We ran r2SCAN meta-GGA on a substitutional Fe impurity at the Ga site (FeGa) in ScGa2AlN4 [Cmmm] (on 1 of 8 sublattice sites) and found that its substitution energy is 0.64 eV. We ran r2SCAN meta-GGA on a substitutional Li impurity at the Au site (Li_{Au}) in A15 V3Au (on 1 of 8 sublattice sites) and found that its substitution energy is 1.78 eV. When a substitutional Co impurity at the Ga site (CoGa) in spinel ZnGa2O4 [Fd-3m] (on 1 of 8 sublattice sites) is calculated with r²SCAN+rVV10, the substitution energy is 1.89 eV. When I substituting for Te (site 3 of 3) in ZrMoSeTe3 [P3m1] (1 in 12) is calculated with r²SCAN+SOC (remark: doubtful: it includes the strain energy of another functional's geometry), the substitution energy is -0.48 eV.